Calculations on wurtzite GaN with Ca on 8.33% of the cation sites and Si on 8.33% of the cation sites ((0001) film at -2% biaxial strain, one quasi-random Ga40Ca4Si4N48 cell) with r2SCAN+rVV10 yield a mean Bader charge of N of -1.76 e.